{"formula": "beta-Ga2O3", "sg": "C2/m, monoclinic", "case": "substitutional Be impurity at the Ga site adjacent to the Li interstitial, charge +1, spin 1/2, on the Ga site with 4 O at a mean 1.84 Å, about Cs symmetry, nucleus: O with 1 Li at 1.97 Å and 2 Ga at 2.07 to 2.08 Å, with the most spin", "xc": "PBEsol on HSE06 geometries", "isotropic ¹⁷O hyperfine coupling a [MHz]": -22.1, "axial ¹⁷O hyperfine coupling b (A∥ = a + 2b) [MHz]": -83.0, "quadrupole coupling eQVzz/h of ¹⁷O [MHz]": -8.74, "net spin on the atom (in its Voronoi cell) [electrons]": 0.562}
{"formula": "the reaction MoCl4(g) + 8 SiH2I2(g) → MoSi2(s) + 4 SiI4(g) + 2 SiCl2(g) + 8 H2(g)", "xc": "RPBE//rev-vdW-DF2", "remark": "this method missed its lab check, putting depositions too far uphill", "electronic reaction energy [eV]": -0.35, "reaction free energy with each gas at 1 bar (200 °C) [eV]": -2.61, "reaction free energy with each gas at 1 bar (300 °C) [eV]": -3.02, "reaction free energy with each gas at 1 bar (400 °C) [eV]": -3.44}